formula, space group, case, functional, remark, result
monoclinic HfO2, P21/c, "Mg on Hf's site next to W on Hf's site, charge +1, spin 1/2, about C1 symmetry, nucleus: O with 3 Hf at 2.03 to 2.14 Å, 2.79 Å from the atom with the most spin", PBEsol on HSE06 geometries, this charge is never the stable one, ¹⁷O isotropic hyperfine coupling constant -4.49 MHz; ¹⁷O anisotropic hfi parameter (A∥ − a)/2 -10.3 MHz; ¹⁷O quadrupolar coupling constant CQ -1.26 MHz; net spin within the atom's Voronoi cell 0.065 electrons
sapphire (Al₂O₃), -, "N-Cu pair (N_O–Cuᵢ), charge -1, spin 1/2, about C1 symmetry, nucleus: O with 4 Al at 1.85 to 2.08 Å, 2.08 Å from the atom with the most spin", HSE06, this charge is never the stable one, ¹⁷O isotropic hyperfine coupling constant -176 MHz; ¹⁷O anisotropic hfi parameter (A∥ − a)/2 -14.4 MHz; net spin within the atom's Voronoi cell 0.105 electrons; s-projected spin magnetization within the atom's PAW sphere 0.018 electrons; p-orbital spin population in the atom's PAW sphere 0.065 electrons
ordered Hf₀.₅Zr₀.₅O₂, #7, "Ta-Y pair (Ta_Hf–Y_Zr), polar orthorhombic phase, Hf and Zr in alternate (001) planes, charge -1, spin 1/2, about C1 symmetry, nucleus: O with 1 Hf at 2.09 Å, 2 Zr at 2.17 to 2.21 Å and 1 Ta at 2.27 Å, 2.27 Å from the atom with the most spin", HSE06, -, ¹⁷O isotropic hyperfine coupling constant 0.11 MHz; ¹⁷O anisotropic hfi parameter (A∥ − a)/2 -3.57 MHz; ¹⁷O quadrupolar coupling constant CQ -0.77 MHz; nuclear quadrupole coupling asymmetry η 0.84; net spin within the atom's Voronoi cell 0.036 electrons; p-orbital spin population in the atom's PAW sphere 0.008 electrons
monoclinic ZrO₂, #14, "Ta-H pair (Ta_Zr–Hᵢ), charge -1, spin 1/2, about C1 symmetry, nucleus: O with 3 Zr at 2.15 to 2.20 Å, 1 H at 2.25 Å and 1 Ta at 2.25 Å, 2.25 Å from the atom with the most spin", HSE06, -, ¹⁷O isotropic hyperfine coupling constant 2.21 MHz; ¹⁷O anisotropic hfi parameter (A∥ − a)/2 -2.29 MHz; ¹⁷O quadrupolar coupling constant CQ 0.86 MHz; nuclear quadrupole coupling asymmetry η 0.88; net spin within the atom's Voronoi cell 0.021 electrons